Calculated properties

Crystal	Symmetry	Case	Method	Remark	Substitution energy [eV]
InBi (indium monobismuthide)	P4/nmm, tetragonal	As_Bi, 1 out of 16	TM	doubtful: it includes the strain energy of another functional's geometry	0.13
AgSn2	I4/mmm	Pb substituting for Sn, 1 in 18	r²SCAN	-	-0.20
Ga1 Mn8 Ti3	P3m1, trigonal	Zr_Ti (next to 12 Mn and 4 Ti), 1 out of 9	MS-B86bl	doubtful: it includes the strain energy of another functional's geometry	0.53
Pt1 S7 Se1 Sn3	Cm, monoclinic	Sb_S (site 4 of 5), 1 out of 14	r²SCAN	-	1.66
Y2ScAlN4	C2/m	La substituting for Y, 1 in 8	HSE06	doubtful: the cells may differ in a second way, such as a distortion that only some of them made, so their differences needn't come from the stated change	1.73
InGaZnO₄ (indium gallium zinc oxide)	R3m, rhombohedral	Cd_In, 1 out of 4	HSE06	doubtful: it includes the strain energy of another functional's geometry	3.71
Cd1 Hg2 Te3	Pm, monoclinic	Tl_Hg (site 3 of 4), 1 out of 8	SCAN+rVV10	doubtful: it includes the strain energy of another functional's geometry	0.49
Ir4 Si4 Ta3 Zr1	Pm, monoclinic	Mo_Ta (next to 6 Ir, 5 Si and 4 Ta), 1 out of 6	PBEsol	-	0.78